DFT results

compound	case	functional	remark	mean energy of the second-lowest Y d level in the conduction band (above the valence band edge) [eV]	bottom of the second-lowest Y d level in the conduction band (above the valence band edge) [eV]	top of the second-lowest Y d level in the conduction band (above the valence band edge) [eV]	filling of the second-lowest Y d level in the conduction band [%]	share on Y of the second-lowest Y d level in the conduction band [%]
F-43m InAs with [Y_In] = 1.1×10²¹ cm⁻³ (6.25% of In sites)	periodic array of neutral dopants, at the undoped r2SCAN+rVV10 lattice, no spin-orbit coupling	LAK on r2SCAN geometries	not checked against measurements	4.21	3.74	4.78	0.0	33